Computed values

Task: estimate the rev-vdW-DF2 result for the reaction AlH2* + CuCl* → AlH2Cl* + Cu* on Cu(111) (remark: the saddle is only one stage's, and another may be higher; DFT didn't follow the whole path).
Answer: breaking Cu-Cl bond distance at the TS 2.09 Å, aluminum-chlorine distance in the activated complex (bond being formed) 3.96 Å, ν_imag of the transition state (magnitude, slab frozen) 34 cm^-1, net Bader charge on the adsorbate in the activated complex 0.26 e and ZPE correction to the forward barrier 0.00 eV